Q: What does HSE06-D3(BJ)//r2SCAN+rVV10 give for the reaction Si-H* + AlMe2Cl → Si-Me* + AlHMeCl (ligand's swap with surface hydrogen) on 2×1-reconstructed Si(100) surface with each dimer atom capped by a single hydrogen atom (cell area 1.18 nm²) (remark: not checked against measurements)?
A: The adsorption energy before reaction (negative if bound) is -0.71 eV, the reaction energy (from the separated reactants to the separated products) is 0.01 eV, the reaction energy (from the separated reactants to the adsorbed products, before desorption) is -0.64 eV and the desorption energy of the gaseous product is 0.65 eV.

Task: estimate the r2SCAN+rVV10 result for the reaction Ga(CH3)3(g) + H* → Ga(CH3)2* + CH4(g) (exchange with a surface group; the two bonds swap partners) at a surface Ge atom next to Ge on H-covered Si(001)-2×1 (2.36 nm² cell) (remark: not checked against measurements).
Answer: adsorption energy before reaction (negative if bound) -0.46 eV, reaction energy (from the separated reactants to the separated products) -1.15 eV, reaction energy (from the separated reactants to the adsorbed products, before desorption) -1.35 eV and desorption energy of the gaseous product 0.20 eV

Q: What does r2SCAN+rVV10 give for the reaction S-H* + SiMe3(NMe2) → S-SiMe3* + HNMe2 (first ligand exchange) on zinc-blende ZnS(110), with one H₂S for each top Zn, a third of them split into SH and H (1.22 nm² supercell) (remark: not checked against measurements; a more strongly bound state lies off this path; the reference surface relaxed to a lower form)?
A: The adsorption energy before reaction (negative if bound) is -0.44 eV.

Task: estimate the rev-vdW-DF2//r2SCAN+rVV10 result for the reaction O-H* + Pd(acac)2 → O-Pd(acac)* + Hacac (first ligand exchange) on α-cristobalite SiO₂(101) with a single-silanol surface concentration of 4.9 × 10¹⁴ cm⁻² (cell area 1.63 nm²) (remark: not checked against measurements).
Answer: adsorption energy before reaction (negative if bound) -1.37 eV, reaction energy (from the separated reactants to the separated products) 1.11 eV, reaction energy (from the separated reactants to the separated products, at the best site found) 0.35 eV, reaction energy (from the separated reactants to the adsorbed products, before desorption) -0.64 eV and desorption energy of the gaseous product 1.75 eV

Task: estimate the RPBE//r2SCAN+rVV10 result for the etch step (*N)SiCl3 + Cl2(g) → *NCl + SiCl4(g) (Cl2 breaking the last Si-N back bond; once the site has reacted with 2 HCl) on β-Si₃N₄(0001) surface with 6.0 Cl atoms and 6.0 NH groups per nm² (cell area 1.50 nm²) (remark: not checked against measurements; includes the strain of a crowded layer).
Answer: adsorption energy before reaction (negative if bound) 0.11 eV, reaction energy (from the separated reactants to the separated products) -1.35 eV, reaction energy (from the separated reactants to the adsorbed products, before desorption) -1.16 eV and desorption energy of the gaseous product -0.19 eV

Q: What does rev-vdW-DF2//r2SCAN+rVV10 give for the reaction As(CH3)3(g) → As(CH3)2* + CH3* (dissociative adsorption; As(CH3)2 goes to the As atom and CH3 to the Ga atom) at two bonded surface atoms (bare Ga and bare As) on bare GaAs(110) surface (1.35 nm² supercell) (remark: not checked against measurements)?
A: The adsorption energy before reaction (negative if bound) is -0.94 eV and the reaction energy (from the separated reactants to the product) is -0.86 eV.

Q: What does r2SCAN+rVV10 give for the reaction O-H* + VO(OiPr)3 → O-VO(OiPr)2* + iPrOH (first ligand exchange) on hydroxylated m-HfO₂(1̄11), OH_t = 2.3 nm⁻² and OH_br = 2.3 nm⁻² (t = terminal, br = bridging) (1.31 nm² supercell) (remark: not checked against measurements)?
A: The adsorption energy before reaction (negative if bound) is -2.72 eV, the reaction energy (from the separated reactants to the separated products) is -2.46 eV and the reaction energy (from the separated reactants to the adsorbed products, before desorption) is -2.25 eV.

Task: estimate the r2SCAN+rVV10 result for the etch step (*Si)3CF + H(g) → (*Si)2CHF + *Si• (H• breaking the C-Si back bond, from the C side) on F-covered 4H-SiC(0001̄) with one adatom bound to each topmost C (cell area 0.98 nm²) (remark: not checked against measurements; on the hexagonally stacked one of this polytype's two terraces).
Answer: adsorption energy before reaction (negative if bound) -0.04 eV, reaction energy (from the separated reactants to the product) -0.07 eV and reaction energy (from the separated reactants to the product, at the best site found) -0.45 eV

Q: What does rev-vdW-DF2//r2SCAN+rVV10 give for the reaction AsH2C(CH3)3(g) + CH3* → AsHC(CH3)3* + CH4(g) (exchange with a surface group; the molecule's H atom bonds to the surface group's C atom, and the rest of the molecule stays on the surface) at a surface Al atom on otherwise clean AlAs(110) (a neighbouring As bears H, 1.36 nm² cell) (remark: not checked against measurements)?
A: The adsorption energy before reaction (negative if bound) is -1.10 eV, the reaction energy (from the separated reactants to the separated products) is -0.71 eV, the reaction energy (from the separated reactants to the separated products, at the best site found) is -0.75 eV, the reaction energy (from the separated reactants to the adsorbed products, before desorption) is -0.88 eV and the desorption energy of the gaseous product is 0.17 eV.

Q: What does r2SCAN+rVV10 give for the ligand transfer F* + SiCl(CH3)3 → Cl* + SiF(CH3)3, which hands Cl to a top Zn atom (originally bonded to 5 F) on ZnF₂(110) surface (1.65 nm² supercell) (remark: not checked against measurements)?
A: The adsorption energy before reaction (negative if bound) is -1.13 eV, the reaction energy (from the separated reactants to the separated products) is -0.50 eV, the reaction energy (from the separated reactants to the adsorbed products, before desorption) is -1.23 eV, the desorption energy of the gaseous product is 0.72 eV and the reaction energy (from the separated reactants to the separated products, in the surface's lowest form found) is -0.65 eV.

Q: What does RPBE//r2SCAN+rVV10 give for the reaction H2 → H* + H* (dissociative adsorption) on bare Au(111) (1.16 nm² cell) (remark: not checked against measurements)?
A: The adsorption energy before reaction (negative if bound) is 0.04 eV and the reaction energy (from the separated reactants to the product) is 0.63 eV.

Q: What does r2SCAN+rVV10 give for the reaction SiH2Cl2(g) → SiH2Cl* + Cl* (dissociative adsorption; SiH2Cl goes to the N atom and Cl to the Al atom) at two bonded surface atoms (bare Al and bare N) on clean (101̄0) surface of AlN (cell area 1.23 nm²) (remark: not checked against measurements)?
A: The adsorption energy before reaction (negative if bound) is -4.00 eV.

Q: What does ωB97M-V//r2SCAN+rVV10 give for the ligand transfer Cl* + Al(CH3)3 → CH3* + AlCl(CH3)2, which hands CH3 to a top La atom (originally bonded to 8 Cl) on LaCl3(10-10) (1.96 nm² cell) (remark: not checked against measurements)?
A: The adsorption energy before reaction (negative if bound) is -1.05 eV, the reaction energy (from the separated reactants to the separated products) is 1.04 eV, the reaction energy (from the separated reactants to the adsorbed products, before desorption) is 0.44 eV and the desorption energy of the gaseous product is 0.60 eV.

Q: What does RPBE//r2SCAN+rVV10 give for the reaction PH2C(CH3)3(g) → PHC(CH3)3* + H* (dissociative adsorption) at the two atoms of one dimer (bare As and bare As) on clean InAs(001)-β2(2×4) (one of the top dimers, in-plane cell area 2.96 nm²) (remark: not checked against measurements; the adsorbed state is at another site)?
A: The adsorption energy before reaction (negative if bound) is -0.20 eV.

Task: estimate the HSE06-D3(BJ)//r2SCAN+rVV10 with a ωB97M-V cluster correction result for the etch step (*C)2(*CH)CH + HF(g) → (*C)2(*CH)CF + H2(g) (HF replacing H) on (2×1)-reconstructed diamond(100), dimer atoms each terminated by one H (cell area 1.01 nm²) (remark: not checked against measurements).
Answer: adsorption energy before reaction (negative if bound) -0.13 eV, reaction energy (from the separated reactants to the separated products) 0.75 eV, reaction energy (from the separated reactants to the adsorbed products, before desorption) 0.69 eV and desorption energy of the gaseous product 0.06 eV

Q: What does rev-vdW-DF2//r2SCAN+rVV10 give for the ligand transfer F* + AlCl(CH3)2 → Cl* + AlF(CH3)2, which hands Cl to a top Sn atom (originally bonded to 6 F) on SnF4(001) (1.65 nm² cell) (remark: not checked against measurements)?
A: The adsorption energy before reaction (negative if bound) is -1.59 eV, the reaction energy (from the separated reactants to the separated products) is -0.57 eV, the reaction energy (from the separated reactants to the adsorbed products, before desorption) is -1.57 eV and the desorption energy of the gaseous product is 1.00 eV.

Task: estimate the r2SCAN+rVV10 result for the reaction In(CH3)3(g) → In(CH3)2* + CH3* (dissociative adsorption; In(CH3)2 goes to the N atom and CH3 to the In atom) at two top atoms that face each other across a trough (bare In and bare N) on bare InN(101̄0) surface (1.61 nm² supercell) (remark: not checked against measurements).
Answer: adsorption energy before reaction (negative if bound) -2.04 eV and reaction energy (from the separated reactants to the product) -2.23 eV

Task: estimate the RPBE//r2SCAN+rVV10 result for the reaction NH3 → NH2* + H* (dissociative adsorption) on bare β-Ga2O3(010) (1.37 nm² cell) (remark: not checked against measurements).
Answer: adsorption energy before reaction (negative if bound) -1.31 eV, reaction energy (from the separated reactants to the product) -1.75 eV and reaction energy (from the separated reactants to the product, at the best site found) -2.02 eV

Task: estimate the rev-vdW-DF2//r2SCAN+rVV10 result for the etch step *In + *OH + HF(g) → *In-F + H2O(g) (HF turning OH into H2O) on hydroxylated bixbyite In₂O₃(111) with 3.4 bridging OH per nm² (cell area 1.78 nm²) (remark: not checked against measurements).
Answer: adsorption energy before reaction (negative if bound) -0.96 eV, reaction energy (from the separated reactants to the separated products) -0.38 eV, reaction energy (from the separated reactants to the separated products, at the best site found) -0.38 eV and reaction energy (from the separated reactants to the adsorbed products, before desorption) -1.15 eV

Q: What does RPBE//r2SCAN+rVV10 give for the ligand transfer F* + Zn(CH3)2 → CH3* + ZnF(CH3), which hands CH3 to a top Al atom (originally bonded to 5 F) on α-AlF₃(011̄2) (CN = 5 site) (1.92 nm² supercell) (remark: not checked against measurements)?
A: The adsorption energy before reaction (negative if bound) is -0.10 eV, the reaction energy (from the separated reactants to the separated products) is 1.72 eV, the reaction energy (from the separated reactants to the adsorbed products, before desorption) is 0.65 eV and the desorption energy of the gaseous product is 1.07 eV.

Q: What does RPBE//r2SCAN+rVV10 give for the reaction InCH3(g) + H* → InH(CH3)* (insertion in a surface bond) at a surface N atom on H-covered GaN(000-1) (H on three top atoms in four, 1.05 nm² cell) (remark: not checked against measurements)?
A: The adsorption energy before reaction (negative if bound) is -0.39 eV and the reaction energy (from the separated reactants to the product) is 0.04 eV.

Q: What does HSE06-D3(BJ)//r2SCAN+rVV10 give for the ligand transfer F* + AlH(CH3)2 → H* + AlF(CH3)2, which hands H to a top Zr atom (originally bonded to 5 F and 3 O) on fluorinated monoclinic ZrO₂(1̄11) surface at a F coverage of 18.0 nm⁻² (1.33 nm² supercell) (remark: not checked against measurements; the starting site has a lower form; the surface is metastable, as it has a lower form)?
A: The adsorption energy before reaction (negative if bound) is -1.87 eV, the reaction energy (from the separated reactants to the adsorbed products, before desorption) is -1.41 eV and the reaction energy (from the separated reactants to the separated products, in the surface's lowest form found) is -0.24 eV.

Task: estimate the RPBE//r2SCAN+rVV10 result for the reaction O-H* + SnCl4 → O-SnCl3* + HCl (first ligand exchange) on hydroxylated α-Al2O3(0001), with 15.3 bridging OH per nm² (1.37 nm² cell) (remark: not checked against measurements).
Answer: adsorption energy before reaction (negative if bound) 0.49 eV, reaction energy (from the separated reactants to the separated products) 0.59 eV, reaction energy (from the separated reactants to the separated products, at the best site found) 0.13 eV, reaction energy (from the separated reactants to the adsorbed products, before desorption) 0.63 eV and desorption energy of the gaseous product -0.04 eV

Q: What does r2SCAN+rVV10 give for the etch step NF3(g) → F (on 1 Zn) + F (on 2 Zn) + NF (on 1 O), with the surface's Zn-O formed, and Zn-O parted (NF3 breaking its N-F bond) on clean (101̄0) face of ZnO in the wurtzite structure (cell area 1.34 nm²) (remark: not checked against measurements)?
A: The adsorption energy before reaction (negative if bound) is -0.43 eV and the reaction energy (from the separated reactants to the product) is -2.97 eV.